Calculated properties

Formula, Case, Functional, Remark, Result
"Si(100)-(2×1), with one OH and one H on each dimer, and every OH on the same side of the row", "O atom (bonded to 2 Si of the surface) of reacted SOCl2 (split into Cl2S (with no bond to the surface) and O (on Si)), coverage 0.85 per nm²", r2SCAN ΔSCF on r2SCAN+rVV10 geometries, "not checked against measurements; the surface is metastable, as it has a lower form; other products may be lower", core-level O 1s binding-energy shift (relative to O bonded to S in gaseous SOCl2) -3.45 eV; initial-state part of the O 1s shift (relative to O bonded to S in gaseous SOCl2) -1.58 eV; final-state (screening) part of the O 1s shift (relative to O bonded to S in gaseous SOCl2) -1.87 eV
non-crystalline In-Zn oxide of metal composition In:Zn = 2:1, "O atom (of a hydroxyl; neighbours Zn at 2.03 Å (which has 5 O), Zn at 2.05 Å (4 O), Zn at 2.18 Å (6 O); H at 0.971 Å; 0.97 Å from the defect) at interstitial H (charge -1; as a hydroxyl; nearest metals Zn at 2.4 Å, Zn at 2.5 Å, Zn at 2.5 Å, Zn at 2.6 Å and In at 3.0 Å)", HSE06 ΔSCF on r2SCAN geometries, "a learned potential made the glass; it may ionize in a larger cell; metals trap two of the electrons, and in HSE06 such forms are almost never as stable as charge +1; without the cell's charged background, about 0.2 eV higher per unit of positive charge", core-level O 1s binding-energy shift (relative to its element's mean in the defect-free film) 0.71 eV
OH-terminated α-cristobalite SiO2(101) bearing 4.9 single Si–OH groups per square nanometer, "O atom (in C7H9MgO3; bonded to C and O; one of 2 alike) of the adsorbed product of the step O-Mg(EtCp)* + O3 → O-Mg(EtCpO3)* (earlier: Mg(EtCp)2 binds at O-H and loses EtCp as EtCpH), surface coverage 0.61 nm⁻²", PBEsol ΔSCF on r2SCAN+rVV10 geometries, "not checked against measurements; the product may have lower forms; less sure, as electrons probably drifted into a level that the hole pulls down", core-level O 1s binding-energy shift (relative to O bonded to O in gaseous O3) -3.70 eV
amorphous In-Ga-Zn oxide (In:Ga:Zn = 2:3:1), "O atom (neighbours Ga at 1.91 Å (which has 3 O), Ga at 1.99 Å (5 O), Zn at 2.02 Å (4 O), In at 2.29 Å (5 O); 2.67 Å from the defect) at an O vacancy holding one H (charge -1; as H on metal; the missing O was bonded to 2 In, 1 Ga and 1 Zn; nearest metals In at 2.1 Å, Zn at 2.1 Å, Ga at 2.3 Å, In at 2.9 Å and Ga at 3.4 Å)", LAK ΔSCF on r2SCAN geometries, "not checked against measurements; a learned potential made the glass; it may ionize in a larger cell; metals trap two of the electrons, and in HSE06 such forms are almost never as stable as charge +1; without the cell's charged background, about 0.2 eV higher per unit of positive charge", core-level O 1s binding-energy shift (relative to its element's mean in the defect-free film) -0.26 eV
a-Al2O3-coated a-InGaZnO4, O atom (bonded to 1 S at 1.61 Å and 2 Ga at 1.96 to 2.05 Å; bonded to the added S; 2.5 Å into the amorphous InGaZnO4 from the interface) at an O vacancy with added S (charge +6; 2.3 Å into the amorphous InGaZnO4 from the interface) in a stack, r2SCAN ΔSCF on HSE06 geometries, atoms' shifts narrowly missed their lab check; one small model of the interface; includes a wider rearrangement of the stack; an unsure alignment; atoms move off their sites; the passivant doesn't stay bonded at the defect, core-level O 1s binding-energy shift (relative to the mean line inside the amorphous InGaZnO4 without the defect) 3.52 eV
a-HfO2-coated a-InGaZnO4, O atom (bonded to 2 Ga at 1.81 to 1.82 Å with an angle of 110°; 3.7 Å from the defect's centre; 4.4 Å into the amorphous InGaZnO4 from the interface) at a Ga vacancy with added 2 H (charge -1; 4.0 Å into the amorphous InGaZnO4 from the interface) in a stack, r2SCAN ΔSCF on HSE06 geometries, atoms' shifts narrowly missed their lab check; one small model of the interface; includes a wider rearrangement of the stack; the passivant doesn't stay bonded at the defect, core-level O 1s binding-energy shift (relative to the mean line inside the amorphous InGaZnO4 without the defect) -0.28 eV
monoclinic HfO2(001) on amorphous SiO2, O atom (bonded to 2 Si at 1.59 to 1.60 Å with an angle of 155°; 2.5 Å from the defect's centre; 2.1 Å into the amorphous SiO2 from the interface) at interstitial H (charge -1; 4.1 Å into the amorphous SiO2 from the interface) in a stack, PBEsol ΔSCF on HSE06 geometries, atoms' shifts narrowly missed their lab check; one small model of the interface; includes this model's interface dipole, core-level O 1s binding-energy shift (relative to the mean line inside the monoclinic HfO2 without the defect) 0.99 eV; initial-state part of the O 1s shift (relative to the mean line inside the monoclinic HfO2 without the defect) -0.53 eV; final-state (screening) part of the O 1s shift (relative to the mean line inside the monoclinic HfO2 without the defect) 1.52 eV
non-crystalline In–Ga–Zn oxide with [In]:[Ga]:[Zn] = 3:1:1, "O atom (neighbours In at 2.14 Å (which has 6 O), In at 2.20 Å (6 O), In at 2.20 Å (5 O), In at 2.24 Å (6 O)), quenched, defect-free, sample ID 6", LAK ΔSCF on r2SCAN geometries, not checked against measurements; a learned potential made the glass, core-level O 1s binding-energy shift (relative to its element's mean in the defect-free film) 0.30 eV